At the TASK level, oxygen vacancy near the a-La₂O₃/a-HfO₂ interface (layer: amorphous La₂O₃, distance from interface 1: 0.5 Å, bonded atoms: 1 Hf + 3 La) (remark: one site in one model; shallow levels aren't counted; a lower structure may be missing) shows a q(EF = E_VBM), a-La₂O₃ of 2 e and a thermodynamically stable charge state for EF at the a-La₂O₃ CBM of -2 e.
According to HSE06, oxygen vacancy near the a-La₂O₃/a-SiO₂ interface (layer: amorphous La₂O₃, distance from interface 1: 4.1 Å, bonded atoms: 4 La) (remark: one site in one model; shallow levels aren't counted; a nearby site is lower; a lower state of another sort isn't counted; a lower structure may be missing) has a q(EF = E_VBM), a-La₂O₃ of 2 e and a thermodynamically stable charge state for EF at the a-La₂O₃ CBM of 0.00 e.